First-principles data

With r2SCAN+rVV10, we obtain for RbVP2S7 [C2] an occupied S 3p band center relative to the valence band maximum of -3.09 eV.

Calculations on CsCmTe4 [P4/nbm] with r2SCAN+rVV10 yield an occupied Te 5s band center relative to the valence band maximum of -11.27 eV, a number of 5p electrons per tellurium atom in filled states of 4.4 and an occupied Te 5p band center relative to the valence band maximum of -2.77 eV.

With r2SCAN+rVV10, we obtain for FrGdTe2 [R-3m] an occupied Te 5p band center relative to the valence band maximum of -1.50 eV.

Calculations on Ge2SeS [R3m] with r2SCAN+rVV10 yield an occupied S 3p band center relative to the valence band maximum of -4.18 eV.